Crystal  System  Theory  Remark  Mean H-O ICOHP (added H bonded to 1 O) [eV]  Mean H-O bond order ICOBI (added H bonded to 1 O)
hydroxylated m-HfO2(-111) with singly coordinated and bridging OH at 2.3 and 2.3 per nm² respectively, after HCl adsorption of 0.8 per nm²  1.31 nm² surface cell  r2SCAN+rVV10  from a provisional projection  -8.41  0.65
HBr-modified wurtzite ZnO(10-10) (8.9 molecules/nm² adsorbed on the clean surface)  1.34 nm² surface cell  r2SCAN+rVV10  a rebuilt layer, which a real surface needn't reach; from a provisional projection  -9.18  0.74
initially bare m-ZrO2(-111) after adsorption of 5.3 HCl/nm²  1.33 nm² surface cell  r2SCAN+rVV10  a rebuilt layer, which a real surface needn't reach; from a provisional projection  -8.90  0.72
fluorinated bixbyite In2O3(111), with 3.4 bridging F per nm², after adsorbing 3.4 HF per nm²  1.78 nm² cell  r2SCAN+rVV10  a rebuilt layer, which a real surface needn't reach; from a provisional projection  -9.19  0.76